Computed values

compound; symmetry; case; method; lowest zone-center optical phonon frequency (negative if imaginary) [1/cm]
H4SrTi; R-3m; external pressure of 6 GPa; PET-MAD-S 1.6 (machine-learned potential); 151.2